First-principles data

With r2SCAN+rVV10, we obtain for Ga2SeS in #156 (-3% biaxial strain in the (0001) plane) a hole mass (harmonic mean over directions) of 0.391 m_e.